- TiGe3O8 in Cmmm, temperature: 300: r2SCAN lattice thermal conductivity along the c axis at 300 K (BTE, r2SCAN) 29.40 W/mK
- Ba2CuO6W in Cmc21, orthorhombic: r2SCAN+U (remark: the magnetic order is undecided) total magnetic moment per atom 0.1 μB/atom
- Ga3InMg4Sb4Se4 in Pm, monoclinic: HSE06 with spin-orbit coupling, on the junction's k-mesh calculated E_g of the junction material (with SOC) 0.96 eV
- GeNa4S8SnZn2 in P1, triclinic: r2SCAN+rVV10 total magnetic moment per atom 0.0 μB/atom
- C2CaHf3N2 in R-3m, rhombohedral: r2SCAN D_calc 10.21 g/cm³, formation energy ΔE_cp relative to the most competing phases 21 meV per atom, E_coh 7.18 eV/atom, total DOS at the Fermi energy 0.09 per eV per atom
- O2Ta in Pca21, orthorhombic, nonmagnetic calculation: r2SCAN D_calc 11.35 g/cm³, E_coh 7.24 eV/atom, total DOS at the Fermi energy 0.453 per eV per atom; vs experiment: O2Ta (tetragonal, P42/mnm): density = 10 g/cm³ (298 K)
- LaBeB3O7 in Pc: r2SCAN+rVV10 total magnetic moment per atom 0.0 μB/atom
- L12 Ni3Si: r2SCAN ΔE_f -0.4 eV/atom; vs experiment: formation enthalpy = -149.1 kJ/mol (298 K)
- FeCoNi2 in F-43m: r2SCAN total magnetic moment per atom 1.5 μB/atom
- N8Si5Sr2 in Cc, monoclinic, temperature: 300: HSE06 highest principal lattice thermal conductivity at 300 K from the Peierls–Boltzmann equation with the HSE06 hybrid functional 10.76 W/mK, isotropic average of κ_l at 300 K in the absence of isotopic disorder (HSE06 Boltzmann transport calculation) 9.59 W/mK, HSE06-BTE ratio of four-phonon to total scattering for heat-conducting modes at T = 300 K 4.6 %, phonon mean free path at which the normalized cumulative κ_L reaches 0.5 (BTE with HSE06, T = 300 K) 159.8 nm, κ_ph(300 K) along a from HSE06 Boltzmann transport calculations 10.05 W/mK, phononic thermal conductivity κ_ph parallel to the crystallographic b axis at 300 K from the BTE at the HSE06 level 7.79 W/mK
- CuAu-I ordered As2GaIn, temperature: 300: HSE06 lattice part of the thermal conductivity parallel to c at 300 K (Boltzmann transport theory, HSE06 hybrid DFT) 19.90 W/mK; vs experiment: In0.5Ga0.5As (alloy, F-43m): thermal conductivity = 0.05 W/(cm K) (polycrystal, lattice part, minimum of the alloy series)
- AsRuSe in P21/c, monoclinic: r2SCAN+rVV10 shear elastic modulus 99 GPa, modulus of elasticity 243 GPa